crystal	space group	system	method	result
KCuH2	C2/m	(110) surface, 16.6 Å film	GGA-PBEsol	electron affinity 1.74 eV
Ti$_3$Zr$_3$GeSi$_2$ (10-10) surface	P-62m	18.2 Å thick film	HSE	calculated band gap 0.00 eV
Pt$_6$TiY	P4/mmm	neutral platinum vacancy (next to 8 Pt, 2 Ti and 2 Y), supercell of 32 atoms	r²SCAN	mean outward shift of the defect site's first shell of neighbours -0.042 Å; largest shift of a host atom 0.117 Å
GaCd$_4$P$_7$	P1	long dopant–dopant distance	optB86b-vdW	calculated gap between filled and empty levels 0.068 eV